First-principles data

r2SCAN+SOC run on MnIr3Al2 (P-3m1), (10-10) surface, 3.7 Å film finished: magnetic moment = 0.59 μB per atom
DFT-PBEsol run on La4Sn2O (P21/m) finished: density of states within about 0.4 eV of the Fermi level = 0.821 states/eV per atom
r2SCAN+D3(BJ) run on ordered InSe0.75S0.25 (Imm2, No. 44), neutral indium interstitial (In_i), 32-atom cell, from the pure elements (remark: doubtful: the cells may differ in a second way, such as a distortion that only some of them made, so their differences needn't come from the stated change) finished: formation energy = 1.77 eV
hybrid DFT (HSE06) run on HgZnS2, (11-20) film, about 8 Å thick (on the ordered crystal's own axes), with Se for the outermost S finished: ionization energy = 6.33 eV
hybrid DFT (HSE06) run on InBiO4 (Cmmm, No. 65), sulfur-for-oxygen substitution (S_O) (next to 2 Bi and 1 In), 1 in 16 (remark: doubtful: the cell isn't fully relaxed) finished: theoretical widest gap near the Fermi level = 1.020 eV, theoretical gap between filled and empty levels = 0.399 eV
DFT (r2SCAN) run on rhombohedral Al4C3, arsenic-for-carbon substitution (As_C) (5-fold site), 1 in 27 finished: theoretical widest gap near the Fermi level = 1.569 eV, theoretical gap between filled and empty levels = 0.000 eV; vs experimental value: undoped Al4C3 (R-3m): band gap = 2.0 eV (approximate value)
BEEF-vdW run on Nb2CuZn3 (P6_3/mmc, No. 194) finished: density of states within about 0.4 eV of the Fermi level = 0.871 states/eV per atom
SevenNet-l3i5 (machine-learned potential) run on Cs3K2NaAs2 (C2/m, No. 12) finished: volume = 47.8 Å³ per atom
DFT-PBEsol run on SrCaZnAs2 (Cmc2_1, No. 36), silicon-for-arsenic substitution (Si_As) (6-fold site), 1 in 12 finished: substitution energy = 2.02 eV
BEEF-vdW run on SrLaAgSTe2 (Cmcm, No. 63) (remark: doubtful: it includes the strain energy of another functional's geometry) finished: formation energy = -1.43 eV per atom
SevenNet-l3i5 (machine-learned potential) run on MgZn5S3Se3 (Cm, No. 8), aluminum-for-zinc substitution (Al_Zn) (site 4 of 5), 1 in 15 finished: substitution energy = -0.47 eV
PET-OMat-S (machine-learned potential) run on A15 V3Au (Pm-3n, No. 223), cadmium-for-vanadium substitution (Cd_V), 1 in 24 finished: substitution energy = 1.10 eV
DFT-PBEsol run on CuNiAl12 (R-3, No. 148) finished: density of states within about 0.4 eV of the Fermi level = 0.398 states/eV per atom, energy of mixing from NiAl6 and CuAl6 in the R-3 structure = -0.438 meV/atom
hybrid DFT (HSE06) run on Cu2NiO3(010) (Pmmn, No. 59), 4.7 Å film (remark: not the ground state; doubtful) finished: magnetic moment = 0.55 μB per atom
SevenNet-l3i5 (machine-learned potential) run on TiNi2ZnAl4 (I4/mmm, No. 139), scandium-for-titanium substitution (Sc_Ti), 1 in 4 finished: substitution energy = -0.22 eV
HISS+SOC run on Cs2Zn2STe2(110) (C2/m, No. 12), 4.1 Å film finished: ionization energy = 4.82 eV
DFT-PBEsol run on CdZnS2 (F-43m), neutral S interstitial, 32-atom cell finished: theoretical widest gap near the Fermi level = 0.924 eV, theoretical gap between filled and empty levels = 0.924 eV
optB88-vdW run on CuAg3Br2Cl6 (Cm) finished: density of states within about 0.4 eV of the Fermi level = 0.640 states/eV per atom
DFT (r2SCAN) run on CaBi2F8, (100) film, about 8 Å thick (on the ordered crystal's own axes), with Cl for the outermost F finished: electron affinity = 4.56 eV
optPBE-vdW run on Cr2GaC MAX phase (P6_3/mmc, No. 194), germanium-for-carbon substitution (Ge_C), 1 in 8 (remark: doubtful: it includes the strain energy of another functional's geometry) finished: substitution energy = 3.85 eV
DD-RSH-CAM run on K3CrH6 (Fm-3m, No. 225) finished: theoretical widest gap near the Fermi level = 6.524 eV, theoretical gap between filled and empty levels = 6.524 eV, largest spin moment on one atom = 3.158 μB
MACE-MPA-0 (machine-learned potential) run on SrZnRhSn2 (P4/nmm) finished: volume = 23.8 Å³ per atom
hybrid DFT (HSE06) run on Ga2B3P5 (Imm2, No. 44), neutral boron vacancy defect (v_B) (site 2 of 2), 30-atom cell, from the pure elements (remark: doubtful: it includes the strain energy of another functional's geometry) finished: formation energy = 3.58 eV
DFT (r2SCAN) run on AgTlO2(11-20) (R-3m, No. 166), 8.6 Å film finished: mean distance to the nearest neighbour = 2.093 Å, distance between the film's outermost nuclei = 6.836 Å, shortest distance between two atoms = 2.051 Å